Simulation summary

Crystal & Symmetry & Theory & Result & experiment \\
\hline
cubic perovskite MgRbF3 & Pm-3m, cubic & GGA-PBE & mass density 3.93 g/cm^3; decomposition energy (negative if stable) -17 meV per atom; crystal binding energy relative to isolated atoms 4.38 eV atom⁻¹ & - \\
CuSr2O2Br2 & I4/mmm, tetragonal & r2SCAN+rVV10 & mass density 5.26 g/cm^3; decomposition energy (negative if stable) -40 meV per atom; crystal binding energy relative to isolated atoms 4.62 eV atom⁻¹ & - \\
AuRb & Pm-3m, cubic & r2SCAN+rVV10 & mass density 7.17 g/cm^3; crystal binding energy relative to isolated atoms 2.56 eV atom⁻¹ & density 6.78 g/cm³ (CsCl type) \\
Ti2O3 & Immm, orthorhombic & r²SCAN & mass density 4.54 g/cm^3; decomposition energy (negative if stable) -18 meV per atom; crystal binding energy relative to isolated atoms 6.74 eV atom⁻¹; electronic density of states at the Fermi level N(EF) 0.49 per eV per atom & Ti2O3 (R-3c): density 4.53 g/cm³ (298 K), cohesive energy 6.666 eV per atom \\